Computed values

- Pt$_5$Ag(110) surface (P4/mmm), 9.8 Å film: GGA-PBEsol near-Fermi-level density of states (DOS, window half-width ≈ 0.2 eV) 1.503 states/eV per atom
- beta-osmium tetraphosphide (P$\bar{1}$), S substituting for P ($\mathrm{S_{P}}$) (site 4 of 6), 1 in 36: HSE (remark: doubtful: the cell isn't fully relaxed) calculated largest gap near E$_F$ 0.974 eV, calculated E$_{LUMO}$ − E$_{HOMO}$ 0.974 eV, total spin magnetic moment of the cell 1 μ_B, maximum spin magnetic moment on a single atom 0.291 μ_B; vs observed: undoped OsP4 (h, triclinic, P-1): band gap = 0.6 eV (powder, 450 to 500 K, thermal gap, twice the resistivity activation energy, resistivity vs temperature)